Crystal	Symmetry	System	Method	Remark	Result
LaNiGe	P4/nmm	-	mBEEF	doubtful: it includes the strain energy of another functional's geometry	ΔE_f -0.75 eV per atom
Al₅Ru₆Ti (010)	Cmmm, orthorhombic	film 6.3 angstroms in thickness	optPBE-vdW	doubtful: it includes the strain energy of another functional's geometry	surface energy γ 2.28 J m-2
Cd₂Mg₂AsSe₂I	P1, triclinic	-	LDA	doubtful: it includes the strain energy of another functional's geometry	mixing energy relative to Cd₄AsSe₂I and Mg₄AsSe₂I in the I4̄ structure -1.569 meV/atom
InZnAuSc (110)	F4̄3m, cubic	film 9.4 angstroms in thickness	PBEsol	-	vacuum work function 4.31 eV
Sc4ZrPd5	P4/mmm	-	MACE-MPA-0 (machine-learned potential)	-	softest optical mode frequency at q = 0 (negative if unstable) 42.91 cm⁻¹
Bi₂GaHf₆	P6̄2m, hexagonal	neutral Oᵢ, relative to the pure elements, supercell of 27 atoms	PBEsol	-	E_form -4.02 eV
PbZrF6	Cmme	(110) surface, 6.2 Å film	HSE06	-	theoretical bandgap 6.85 eV
ordered Ta₀.₄₃₇₅Nb₀.₅₆₂₅	Pm3̄m, cubic	neutral V_Nb (next to 1 Nb and 7 Ta), 32-atom simulation cell	HSE06	-	D(E) averaged from about 0.4 eV below to about 0.4 eV above E_F 1.040 states/eV per atom
AlPt₂Ba₂ (112̄0)	R3̄m, rhombohedral	film 8.7 angstroms in thickness	PBEsol	-	D(E) averaged from about 0.2 eV below to about 0.2 eV above E_F 0.765 states/eV per atom
Cu₄BaAs₂	R3̄m, rhombohedral	-	rev-vdW-DF2	-	D(E) averaged from about 0.4 eV below to about 0.4 eV above E_F 0.284 states/eV per atom
Al₂MgSeS₃	Cm, monoclinic	-	HSE06	-	average volume per atom 22.7 Å³ per atom
InPd₂Sb	P6̄m2, hexagonal	Sn_In, substitution level 1/8	LDA	doubtful: it includes the strain energy of another functional's geometry	substitutional energy -0.26 eV